Calculated properties

## the gas-phase dissociative electron attachment e⁻ + GaClBr2 → GaClBr⁻ + Br
ωB97M-V//ωB97X-D3(BJ) results
remark: not checked against measurements
thermochemical threshold energy at 0 K: 0.29 eV

## InGaZnO$_4$ (amorphous), O atom (bonded to 1 Ga and 3 Zn; 3.25 Å from the defect) at interstitial H (charge -1; as a hydroxyl; nearest metals Zn at 2.5 Å, Ga at 2.7 Å, Zn at 2.7 Å, In at 2.8 Å and Zn at 2.8 Å)
r2SCAN meta-GGA results
remark: not checked against measurements; a learned potential made the glass; metals trap two of the electrons, and in HSE06 such forms are almost never as stable as charge +1; includes a lasting rearrangement of the glass; without the cell's charged background, about 0.2 eV higher per unit of positive charge; with the core hole its sign may differ
initial-state O 1s binding-energy shift (relative to its element's mean in the defect-free film): 0.61 eV
initial-state O 1s binding-energy shift (relative to the same atom without the defect): 0.37 eV

## surface reaction RuOF$_4$(ads) + AlH$_3$(ads) → AlH$_3$F(ads) + RuOF$_3$(ads) on Ru(0001)
optB88-vdW//rev-vdW-DF2 results
remark: this method puts whole depositions too far uphill
reaction energy (each species adsorbed separately): -2.27 eV

## gas-phase dissociative ionization e⁻ + Pd(hfac) → Pd + hfac⁺ (rearranged) + 2 e⁻, hfac: hexafluoroacetylacetonato
ωB97M-V//ωB97X-D3(BJ) results
remark: not checked against measurements
thermochemical threshold energy at 0 K: 12.77 eV